Benchmark for C14 HfFe2 (P63/mmc)

### Lattice constant c
| source | value | notes |
|---|---|---|
| GGA-PBEsol | 7.913 Å | calculated |
| r²SCAN | 8.103 Å | calculated |
| GGA-PBE | 8.021 Å | calculated |
| measured | 8.137 Å | MgZn2 type (C14) |

### Lattice constant a
| source | value | notes |
|---|---|---|
| GGA-PBEsol | 4.854 Å | calculated |
| r²SCAN | 4.983 Å | calculated |
| GGA-PBE | 4.939 Å | calculated |
| measured | 4.978 Å | MgZn2 type (C14) |